a bilayer of ZrSSe (Se-Zr-S from the bottom) on ZrSe2 in AbC CaB stacking, sites lettered from the bottom, anions in capitals, strained to a common lattice by HSE06-D3(BJ) on r2SCAN+rVV10 geometries (remark: not checked against measurements; sensitive to the layer spacing, which this method didn't relax) => total energy referenced to the AbC AbC stacking order 141.13 meV per unit cell
AbC/BcA-stacked HfSSe over HfSe2 (Se, Hf and S planes from the bottom up), stacking notation starts at the bottom, capitals mark anions, common in-plane lattice imposed on the layers by rev-vdW-DF2 (remark: not checked against measurements; sensitive to the choice of valence shells) => total energy referenced to the AbC AbC stacking order 31.24 meV per unit cell, d_int (distance between the layers' facing atomic planes) 3.193 angstrom
bilayer of BiTeBr (Te-Bi-Br from the bottom) midway between AbC AbC and AbC BcA stacking, site letters run upward through the stack, cations lowercase and anions uppercase by HSE06-D3(BJ) on r2SCAN+rVV10 geometries (remark: not checked against measurements; sensitive to the layer spacing, which this method didn't relax) => total energy referenced to the AbC AbC stacking order 38.98 meV per unit cell
ZrSe2 with a parallel CdCl2 layer on top in AbC CaB stacking, stacking notation starts at the bottom, capitals mark anions, common in-plane lattice imposed on the layers by rev-vdW-DF2 (remark: not checked against measurements; sensitive to the choice of valence shells) => total energy referenced to the AbC AbC stacking order 66.28 meV per unit cell, d_int (distance between the layers' facing atomic planes) 3.633 angstrom
bilayer ZnCl2 with CdI2-type layers in parallel AbC BcA registry, site letters run upward through the stack, cations lowercase and anions uppercase by optB86b-vdW (remark: not checked against measurements) => total energy referenced to the AbC AbC stacking order 1.12 meV per unit cell, d_int (distance between the layers' facing atomic planes) 3.094 angstrom, rigid-layer shear mode frequency 16.7 cm⁻¹, rigid-layer breathing mode frequency 36.8 cm⁻¹
AbC BcA-stacked parallel CdBr2 bilayer, site letters run upward through the stack, cations lowercase and anions uppercase by HSE06-D3(BJ) on r2SCAN+rVV10 geometries (remark: not checked against measurements; sensitive to the layer spacing, which this method didn't relax) => total energy referenced to the AbC AbC stacking order 2.48 meV per unit cell
a parallel bilayer of MgCl2 on SnS2 with its upper layer shifted 7/12 of the cell's long diagonal from AbC CaB stacking, sites lettered from the bottom, anions in capitals, strained to a common lattice, AbC AbC is at 1/3 by r2SCAN+rVV10 (remark: not checked against measurements) => total energy referenced to the AbC AbC stacking order 6.28 meV per unit cell, d_int (distance between the layers' facing atomic planes) 3.209 angstrom, electrostatic potential jump from the vacuum below to the vacuum above 73.8 mV
parallel bilayer of CdI2-type CaBr2 midway between AbC AbC and AbC BcA stacking, site letters run upward through the stack, cations lowercase and anions uppercase by HSE06-D3(BJ) on r2SCAN+rVV10 geometries (remark: not checked against measurements; sensitive to the layer spacing, which this method didn't relax) => total energy referenced to the AbC AbC stacking order 20.72 meV per unit cell
AbC CaB-derived ZrSSe/PtSe2 bilayer with the upper ZrSSe layer translated by 5/12 of the long diagonal, Se-Zr-S from the bottom, heterostructure strained to a common lattice, labels start at the bottom plane, capital letters mark anions, AbC AbC stacking sits at 1/3 by r2SCAN+rVV10 (remark: not checked against measurements) => total energy referenced to the AbC AbC stacking order 14.92 meV per unit cell, d_int (distance between the layers' facing atomic planes) 3.104 angstrom, electrostatic potential jump from the vacuum below to the vacuum above 19.4 mV
a parallel bilayer of CdI2-type ZnBr2 on SnS2 in AbC BcA stacking, sites lettered from the bottom, anions in capitals, strained to a common lattice by optB86b-vdW (remark: not checked against measurements; sensitive to the choice of valence shells) => total energy referenced to the AbC AbC stacking order 6.28 meV per unit cell, d_int (distance between the layers' facing atomic planes) 3.168 angstrom
PtSSe (Se/Pt/S, bottom to top) atop monolayer SnS2, AbC CaB stacking, stacking notation starts at the bottom, capitals mark anions, common in-plane lattice imposed on the layers by rev-vdW-DF2 (remark: not checked against measurements; sensitive to the choice of valence shells) => total energy referenced to the AbC AbC stacking order 86.67 meV per unit cell, d_int (distance between the layers' facing atomic planes) 3.715 angstrom
parallel bilayer of CdI2-type ZnBr2 on ZrS2 in AbC CaB stacking, stacking notation starts at the bottom, capitals mark anions, common in-plane lattice imposed on the layers by DFT (LDA) (remark: not checked against measurements) => total energy referenced to the AbC AbC stacking order 54.38 meV per unit cell, d_int (distance between the layers' facing atomic planes) 3.541 angstrom, electrostatic potential jump from the vacuum below to the vacuum above 183.5 mV
bilayer PbBr2 with CdI2-type layers in parallel AbC BcA registry, site letters run upward through the stack, cations lowercase and anions uppercase by r2SCAN+rVV10 (remark: not checked against measurements) => total energy referenced to the AbC AbC stacking order -4.05 meV per unit cell
PtSSe/ZrS2 heterobilayer (PtSSe on top, ordered Se-Pt-S from the bottom) at the midpoint between the AbC AbC and AbC BcA stackings, stacking notation starts at the bottom, capitals mark anions, common in-plane lattice imposed on the layers by HSE06-D3(BJ) on r2SCAN+rVV10 geometries (remark: not checked against measurements; sensitive to the layer spacing, which this method didn't relax) => total energy referenced to the AbC AbC stacking order 44.23 meV per unit cell
bilayer of BiTeI (I-Bi-Te from the bottom) on BiTeI (Te-Bi-I from the bottom) in AbC CaB stacking, site letters run upward through the stack, cations lowercase and anions uppercase by rev-vdW-DF2 (remark: not checked against measurements; sensitive to the choice of valence shells) => total energy referenced to the AbC AbC stacking order 80.22 meV per unit cell, d_int (distance between the layers' facing atomic planes) 3.985 angstrom
ZrSSe/HfSe2 heterobilayer (ZrSSe on top, ordered Se-Zr-S from the bottom) at the midpoint between the AbC AbC and AbC BcA stackings, stacking notation starts at the bottom, capitals mark anions, common in-plane lattice imposed on the layers by HSE06-D3(BJ) on r2SCAN+rVV10 geometries (remark: not checked against measurements; sensitive to the layer spacing, which this method didn't relax) => total energy referenced to the AbC AbC stacking order 43.88 meV per unit cell
parallel bilayer of GeI2 midway between AbC AbC and AbC BcA stacking, site letters run upward through the stack, cations lowercase and anions uppercase by optB86b-vdW (remark: not checked against measurements; sensitive to the choice of valence shells) => total energy referenced to the AbC AbC stacking order 18.84 meV per unit cell, d_int (distance between the layers' facing atomic planes) 3.512 angstrom